r²SCAN+D4 gives Bi2Sb2Se3Te2S (Cm) (remark: doubtful: it includes the strain energy of another functional's geometry) a formation energy of -0.3 eV/atom.
optB88-vdW gives Rb2SbCl6(111) surface (Fm-3m) (slab thickness = 11.7 Å) a work function Φ of 5.5 eV.
revPBE predicts that a sheet of Sn3GeS4 has an E_mix (reference: GeS and SnS sheets of the same type) of 3.093 meV atom⁻¹.
DFT (PBEsol) predicts that Ag replacing Cu (site 1 of 2) in epsilon-SnCu3 (Pmmn) (doped with 4.17% silver) has a lattice parameter a of 4.295 Å, a b lattice parameter of 5.488 Å, a c-axis length of 4.769 Å, a mean dopant-site bond length (CN = 12) of 2.764 Å and a change in average atomic volume of 1.432 %.
DFT (PBE) gives neutral antisite Ru on the Se sublattice in RuSeTe (Pmn21) (24 atoms/cell) a calculated highest occupied to lowest unoccupied eigenvalue gap of 0.133 eV.
DFT (PBEsol) predicts that ZnCdSe2(010) surface (Cm) (slab thickness = 4.1 Å) has an E_surf of 0.3 J m⁻².
HSE06 hybrid DFT gives C(111) surface (Fd-3m) (8.2 Å slab, dangling bonds saturated with H) an IP of 4.3 eV.
HSE06 hybrid DFT predicts that Al6As5P (Cm) has a calculated Eg of 2.2 eV.
DFT (PBE) gives B2 RuSc(110) surface (slab thickness = 13.6 Å) a near-Fermi-level density of states (DOS, window half-width ≈ 0.2 eV) of 0.892 states/eV per atom.
DFT (PBEsol) gives a Zr substitutional in hexagonal close-packed Y (substituted fraction x = 1/36) a lattice parameter a of 3.584 Å, a c-axis length of 5.554 Å, a mean dopant-site bond length (CN = 12) of 3.457 Å and a change in average atomic volume of -0.995 %.
DFT (PBEsol) predicts that GaIn3P4 (R3m) has a V/N of 24 Å³ per atom.
DFT (PBEsol) gives ZrHfSe4(11-20) surface (R-3m) (slab thickness = 7.4 Å) a near-Fermi-level density of states (DOS, window half-width ≈ 0.2 eV) of 0.286 states/eV per atom.
DFT (PBE) gives the (10-10) surface of wurtzite CdTe (P63mc) (4.0 Å film) (remark: doubtful: it includes the strain energy of another functional's geometry) an E_surf of 0.2 J m⁻².
vdW-DF-C09 gives Ni replacing Co in Al3Co3NbTi (R-3m) (substituted fraction x = 1/12) a near-Fermi-level density of states (DOS, window half-width ≈ 0.4 eV) of 0.733 states/eV per atom, a spin polarisation of the electronic states near the Fermi level of -0.03 % and a largest on-site spin moment of 0.033 μ_B.
r2SCAN meta-GGA gives a neutral vacant Ca site in cotunnite-type CaH2 (Pnma) (24 atoms/cell) a mean radial displacement of the defect's first coordination shell (positive outward) of 0.422 Å and a maximum host-atom displacement Δr_max of 2.780 Å.
DFT-LDA gives an atomically thin sheet of Zr2HfSe6 (P-31m) (number of layers: 2) an electron affinity χ of 5.5 eV.
r²SCAN+rVV10 gives a neutral O vacancy (site 4 of 8) in ZrTi2GeO8 (Pm) (24-atom cell) a calculated maximum bandgap in the neighbourhood of the Fermi energy of 2.406 eV and a calculated highest occupied to lowest unoccupied eigenvalue gap of 2.406 eV.
PET-OMAD-S (machine-learned potential) gives GeSi2N4 (Pm) a V/N of 11 Å³ per atom.
HSE06 hybrid DFT predicts that Si(111) surface (9.5 Å slab, dangling bonds saturated with H) has an IP of 5.2 eV.
Stillinger-Weber (force field) gives CdHgTe2 (P-4m2) a polycrystalline shear modulus in the Voigt-Reuss-Hill approximation of 17.07 GPa, an isotropic Young's modulus in the Voigt–Reuss–Hill (VRH) scheme of 45.15 GPa, a C11 of 67.39 GPa, a C12 of 26.27 GPa, a C13 of 33.76 GPa and a C33 of 59.77 GPa.
DFT (PBE) gives Sc2GaInO6 (Cm) an average distance d_avg from Sc to the 4 nearest atoms of 2.041 Å.
DFT (PBE) predicts that AlGa3As4(010) surface (Cm) (slab thickness = 10.2 Å) has an E_surf of 0.5 J m⁻².
DFT (PBEsol) gives MgSrO4 (P21/c) (remark: doubtful) an electron effective mass of 1.17 m_0.
DFT-LDA gives the (001) surface of Al4GeO8 (C2/m) (7.6 Å film) an electron affinity χ of 5.0 eV.
r2SCAN meta-GGA predicts that a (100) slab of anhydrite (CaSO4) (Cmcm) (slab thickness = 7.0 Å) has a nearest-neighbor distance averaged over all atoms of 1.619 Å, a distance between the top and bottom atomic planes of the slab of 5.820 Å and a min. internuclear distance of 1.451 Å.
DFT (PBE) gives the (10-10) surface of TiFeS2 (P-3m1) (11.6 Å film) an E_surf of 0.6 J m⁻².
DFT (PBEsol) gives CoThSi3(100) surface (I4mm) (slab thickness = 12.4 Å) a near-Fermi-level density of states (DOS, window half-width ≈ 0.2 eV) of 0.412 states/eV per atom.
PET-OMat-S (machine-learned potential) predicts that zinc-blende SiGe (F-43m) has a polycrystalline shear modulus in the Voigt-Reuss-Hill approximation of 53.45 GPa, an isotropic Young's modulus in the Voigt–Reuss–Hill (VRH) scheme of 128.7 GPa, a C11 of 125.2 GPa, a C12 of 45.94 GPa and a C44 of 65.34 GPa.
WC predicts that AuScGe(11-20) surface (P63mc) (slab thickness = 6.5 Å) (remark: doubtful: it includes the strain energy of another functional's geometry) has an E_surf of 1.6 J m⁻².
vdW-DF-cx gives a neutral As interstitial in In2NAs (R3m) (28-atom cell, from the pure elements) (remark: doubtful: it includes the strain energy of another functional's geometry) a formation energy of 1.3 eV.
PBEsol+D3(BJ) gives the (11-20) surface of MgZnSSe (P3m1) (4.1 Å film) an IP of 6.4 eV.
DFT (PBE) gives a neutral H interstitial in Tl3ClBr2 (P-6m2) (under -2.4% of biaxial strain in the (0001) plane (on the ordered crystal's own axes), 24-atom cell) (remark: doubtful: the moment doesn't fit the electron count, so bands are partly filled on this k-mesh) a total spin moment ms of the cell of 0.889 μ_B and a largest on-site spin moment of 0.100 μ_B.